[transition-state theory on optB88-vdW//r2SCAN+rVV10] amorphous WO3 with 4.1 OH/nm² (model of the native oxide on W), reaction O-H* + MoO2Cl2 → O-MoO2Cl* + HCl at a full inhibitor layer of butylphosphonic acid (bound by BuPO3H2 + OH* → PC4H10O3* + H2O; 1.4 per nm²), less one molecule per cell,, in-plane cell area 1.46 nm², pressure of the gas 10 Pa (remark: not checked against measurements; a lower path may exist; from a constrained structure, not a true saddle; one patch of a glass that a learned potential made; the constraint may raise the top; with estimated vibrations): log10 k_fwd (k_fwd in s⁻¹, adsorbed reactant) at 400 °C = 8.1
[transition-state theory on ωB97M-V//r2SCAN+rVV10] amorphous Ta2O5 with 4.7 OH per nm², carrying the product of O-H* + MoCp2H2 → O-MoH(C5H5)2* + H2, reaction MoH(C5H5)2* + H2 → MoH2(C5H5)* + CpH, 1.27 nm² cell, gas at 10 Pa (remark: not checked against measurements; one patch of a glass that a learned potential made; the precursor's own reaction is doubtful; the slab has a lower form): log10 k_fwd (k_fwd in s⁻¹, adsorbed reactant) at 250 °C = -12.4
[transition-state theory on HSE06-D3(BJ)//r2SCAN+rVV10] amorphous MoO3 with 4.1 OH per nm² (a model of molybdenum's native oxide), reaction [C5H4N]H* + HfCl4 → [C5H4N]HfCl3* + HCl at a full inhibitor layer of pyridine (bound by pyridine → C5H4N* + H*; 2.0 per nm²), 1.46 nm² cell, gas at 10 Pa (remark: not checked against measurements; from a constrained structure, not a true saddle; its electronic state is in doubt; one patch of a glass that a learned potential made; with estimated vibrations): log10 k_fwd (k_fwd in s⁻¹, adsorbed reactant) at 250 °C = -14.6
[transition-state theory on rev-vdW-DF2//r2SCAN+rVV10] clean (110) facet of W, reaction Hf(NMe2)4 → Hf(NMe2)3* + NMe2* (Hf(NMe2)4 = tetrakis(dimethylamido)hafnium) at a full inhibitor layer of benzoic acid (bound by PhCOOH → C7H5O2* + ½ H2; 2.0 per nm²), in-plane cell area 1.48 nm², pressure of the gas 10 Pa (remark: not checked against measurements; the inhibitors move aside, over an unknown barrier; with estimated vibrations): log10 k_fwd (k_fwd in s⁻¹, adsorbed reactant) at 250 °C = -13.6